{"formula": "hematite (Fe₂O₃)", "xc": "revPBE", "energy of formation [eV/atom]": -1.16, "lab value": "formation enthalpy = -824.4 kJ/mol (hematite, 298 K)"}
{"formula": "K₂Au₂SnS₄", "sg": "P-1, No. 2", "xc": "r²SCAN", "energy of formation [eV/atom]": -0.80}
{"formula": "Ba₅In₄Te₄S₇", "sg": "Imm2, No. 44", "xc": "HSEsol", "energy of formation [eV/atom]": -1.50}
{"formula": "rocksalt LaS", "xc": "vdW-DF-cx", "energy of formation [eV/atom]": -2.28, "lab value": "formation enthalpy = -2.363 eV/atom (298 K)"}